crystal, space group, method, result
orthorhombic NiCu3O6, Cmmm, r2SCAN+U, "electrons per atom (filled shells, Cu 3d) 8.9; band centre from the Fermi level (filled shells, Cu 3d) -3.70 eV; electrons per atom (filled shells, Ni 3d) 8.1; band centre from the Fermi level (filled shells, Ni 3d) -3.70 eV; electrons per atom (filled shells, O 2p) 5.0; band centre from the Fermi level (filled shells, O 2p) -3.61 eV"
MgTeF6, R-3, r2SCAN meta-GGA, bulk over shear modulus 0.77; longitudinal sound speed 3.52 km/s; transverse sound speed 2.43 km/s; mean sound speed 2.65 km/s; Debye temperature 325 K; minimum lattice thermal conductivity 0.79 W/(m K)